Computed values

We ran PBEsol on cubic perovskite O₃PbTi (12 GPa) and found that its directional harmonic mean hole mass ⟨1/m_h*⟩⁻¹ is 0.389 m_e.
When O₈Si₃Ti [P4̄m2, No. 115] (-1% uniaxial strain parallel to [001]) is calculated with r2SCAN, the directional harmonic mean hole mass ⟨1/m_h*⟩⁻¹ is 1.553 m_e, the strain energy E_s is 0.408 meV atom⁻¹ and the uniaxial tensile stress (negative in compression) is -0.695 GPa.
We ran PBEsol on Ga2PAs [P3m1] and found that its directional harmonic mean hole mass ⟨1/m_h*⟩⁻¹ is 0.162 m_e.
When O₂SnZn [P4mm, No. 99] is calculated with LDA (VWN) (remark: doubtful), the directional harmonic mean hole mass ⟨1/m_h*⟩⁻¹ is 1.042 m_e.
When CsSi [I41/acd] is calculated with PBE, the directional harmonic mean hole mass ⟨1/m_h*⟩⁻¹ is 1.161 m_e.
When β-O₇V₂Zn₂ [C2/m, No. 12] (1.5 GPa) is calculated with PBE, the directional harmonic mean hole mass ⟨1/m_h*⟩⁻¹ is 2.073 m_e.
When Cl₈HfZr [P1̄, No. 2] (under biaxial strain of -3.6% in the (100) plane, other dimensions fixed) is calculated with PBE+D3(BJ) (remark: doubtful), the directional harmonic mean hole mass ⟨1/m_h*⟩⁻¹ is 1.487 m_e.
We ran PBE on AlGaInN₃ [Cm, No. 8] (remark: doubtful) and found that its directional harmonic mean hole mass ⟨1/m_h*⟩⁻¹ is 0.411 m_e.